{"formula": "B8 Co4 Fe1 Pd3", "sg": "#1", "xc": "PBEsol", "mean Fe–neighbor distance (7 nearest neighbors) [angstrom]": 2.141}
{"formula": "W3MoGe2Si6", "sg": "C2/m", "case": "Al substituting for Ge, 16.7% Al", "xc": "r2SCAN", "length of lattice vector a [angstrom]": 8.553, "lattice constant b [angstrom]": 3.228, "unit-cell parameter c [angstrom]": 12.54, "average distance from the impurity site to the 10 nearest atoms [angstrom]": 2.654, "relative variation of the volume per atom [%]": -0.089}
{"formula": "B1 zirconium carbide", "case": "Sb atom occupying a Zr lattice site, site fraction 1/16", "xc": "r2SCAN", "substitution energy E_sub [eV]": 6.60}
{"formula": "Fe1 Ni5 Pd2", "sg": "#139", "case": "neutral Pd monovacancy, periodic cell with 32 atoms", "xc": "PBEsol", "mean density of states in a window of roughly ±0.4 eV centred on EF [states/eV per atom]": 1.105, "spin polarization near EF [%]": -48.25, "net spin magnetic moment per cell [Bohr magnetons]": 26.29, "maximum spin magnetic moment on a single atom [Bohr magnetons]": 2.885}
{"formula": "Pt4 Rh4 Ru1", "case": "slab model of the (100) surface, thickness: approx. 8 Å, indexing: ordered cell", "xc": "HISS", "calculated bandgap energy [eV]": 0.00}
{"formula": "Nb2W2S5Te3", "sg": "P3m1", "case": "neutral Te-on-S antisite (site 5 of 5), 36-atom cell, from the pure elements", "xc": "rVV10", "formation enthalpy [eV]": 1.12}
{"formula": "Rh5 W1", "sg": "#189", "case": "neutral W antisite on the Rh site (next to 10 Rh and 2 W), supercell of 36 atoms, under rhodium-rich conditions", "xc": "PET-OMAD-S (machine-learned potential)", "formation enthalpy [eV]": 0.62}
{"formula": "Pd1 Te4", "sg": "#53", "case": "Se atom occupying a Te lattice site (4-fold site), site fraction 1/32", "xc": "r2SCAN+SOC", "mean density of states in a window of roughly ±0.4 eV centred on EF [states/eV per atom]": 0.474}
{"formula": "chalcopyrite copper indium diselenide", "case": "Pd atom occupying an In lattice site, site fraction 1/8", "xc": "r2SCAN", "length of lattice vector a [angstrom]": 5.805, "unit-cell parameter c [angstrom]": 11.46, "average distance from the impurity site to the 4 nearest atoms [angstrom]": 2.488, "relative variation of the volume per atom [%]": -1.797}
{"formula": "Cd1 Mg1 O4 Zn2", "sg": "#82", "case": "Ge atom occupying a Cd lattice site, site fraction 1/5", "xc": "HSE06", "remark": "doubtful: it includes the strain energy of another functional's geometry", "substitution energy E_sub [eV]": 0.88}
{"formula": "zinc oxide(100) surface", "sg": "#62", "case": "8.5 Å slab", "xc": "r2SCAN+D3(BJ)-ATM", "E_surf [J/m²]": 1.00}
{"formula": "Ag1 Au1 In1(110) surface", "sg": "#107", "case": "12.6 Å slab", "xc": "HSE06", "electron work function [eV]": 4.48}
{"formula": "Ir1 O4 Y1", "sg": "#14", "xc": "r2SCAN", "mean density of states in a window of roughly ±0.4 eV centred on EF [states/eV per atom]": 0.577}
{"formula": "Ga2 Pt2 Rh1(101̄0) surface", "sg": "#164", "case": "10.7 Å slab", "xc": "HSE06", "mean density of states in a window of roughly ±0.2 eV centred on EF [states/eV per atom]": 0.199}
{"formula": "YbOBr", "sg": "P4/nmm", "case": "sheet, 3 layers", "xc": "rVV10", "electron work function [eV]": 6.93}
{"formula": "Hg4ZnS5", "sg": "I-4m2", "xc": "SevenNet-0+D3(BJ) (machine-learned potential)", "mean atomic volume [Å³/atom]": 24.6}
{"formula": "As16 Li18 Se2 Th9", "sg": "#12", "case": "two dopants in close proximity", "xc": "r2SCAN", "shortest Se···Se pair distance d_min [angstrom]": 4.255}
{"formula": "orthorhombic gadolinium fluoride(010) surface", "case": "10.4 Å slab", "xc": "TASK", "total magnetic moment per atom [μB per atom]": 1.75}
{"formula": "K1 La2 Mn1 O5", "sg": "#71", "xc": "r2SCAN-L", "total magnetic moment per atom [μB per atom]": 0.44}
{"formula": "Co7 Cu1", "sg": "#166", "xc": "r2SCAN", "heat of formation [eV per atom]": 0.01}
{"formula": "C4 Si3 W1(010) surface", "sg": "#8", "case": "7.7 Å slab", "xc": "r2SCAN", "mean density of states in a window of roughly ±0.2 eV centred on EF [states/eV per atom]": 0.240}
{"formula": "Sr1 Zn3(100) surface", "sg": "#59", "case": "8.6 Å slab", "xc": "r2SCAN+SOC", "electron work function [eV]": 3.32}
{"formula": "Mo1 Ta1 W2", "sg": "#123", "case": "Sc atom occupying a Ta lattice site, site fraction 1/8", "xc": "optB88-vdW", "remark": "doubtful: it includes the strain energy of another functional's geometry", "substitution energy E_sub [eV]": 0.84}
{"formula": "HfNiGe", "sg": "Pnma", "xc": "r2SCAN", "mean density of states in a window of roughly ±0.4 eV centred on EF [states/eV per atom]": 0.349}